First-principles data

Compound & Space group & Method & Result \\
\hline
H3 Li3 N2 & Pm, #6 & hybrid DFT (HSE06) & theoretical energy gap 3.35 eV \\
Cr1 Ge1 S4 Tl1 & P2/m, #10 & DFT (r2SCAN) & theoretical minimum vertical gap between the valence and conduction bands 0.67 eV \\
O4 Rh2 Sr1 & Pmmn, #59 & G0W0 from r2SCAN & minimum direct band gap E$_{g}$ (G0W0 on r2SCAN) 2.87 eV; energy difference between the lowest direct and fundamental quasiparticle gaps (G₀W₀, r²SCAN starting point) 0.08 eV \\
Hg1 O2 Sr1 & R$\bar{3}$m, #166 & r2SCAN+rVV10 & calculated density 6.69 g/cc; signed distance to the hull of all other phases (positive above) -131 meV per atom; cohesive energy (E$_{coh}$) 3.97 eV atom⁻¹ \\
Li5Pt2 & Cmmm & r2SCAN+rVV10 & spin polarization of the current (negative for minority spin) 0.0 %; Fermi velocity (RMS average) 8.11 10⁵ m/s; minimum plasma frequency over all directions 3.70 eV; ρλ product 13.1 10⁻¹⁶ Ω m²; ρ$_{0λ}$ along the optimal transport axis 6.6 10⁻¹⁶ Ω m²; (ρλ)_max (worst axis) 28.1 10⁻¹⁶ Ω m² \\
Ti2C & R-3m & DFT (r2SCAN) & net spin moment 0.00 μ_B/atom \\
In8 Ir1 Yb2 & P4/mmm, #123 & DFT (r2SCAN) & formation energy -0.47 eV atom⁻¹ \\
Li2 O2 Zn1 & P4$_{2}$/nmc, #137 & r2SCAN+rVV10 & net spin moment 0.00 μ_B/atom \\